Calculated properties

crystal, symmetry, method, result
ordered Rb1.5K0.5MgSn, Pm, HSE06, calculated band gap 0.44 eV
Ba1 Ni2 Rh1, R-3m, r²SCAN, first-neighbor distance r(Ni–Rh) 2.44 Å; first-neighbor distance r(Ba–Ni) 2.93 Å
La2 S1 Te2, Cmc21, r²SCAN, r2SCAN band gap without spin-orbit coupling 1.54 eV
S2 Se2 Sn3, C2/m, r2SCAN+rVV10, formation energy -0.43 eV atom⁻¹